{"compound": "amorphous Nb2O5", "system": "H on O's site", "method": "HSE06", "remark": "this method missed its lab check; a learned potential made the glass", "standard deviation over sites of the vertical level above valence band (charge 0 to +1) [eV]": 0.26}
{"compound": "amorphous GaGeSe (atomic ratio Ga:Ge:Se = 7:35:58)", "method": "r2SCAN+rVV10", "remark": "a learned potential made the glass; its conductivities tend to be high", "Cahill-Pohl minimum thermal conductivity at 300 K [W/(m K)]": 0.33, "Cahill-Pohl minimum thermal conductivity at high temperature [W/(m K)]": 0.33, "longitudinal speed of sound [km/s]": 2.61, "transverse speed of sound [km/s]": 1.45}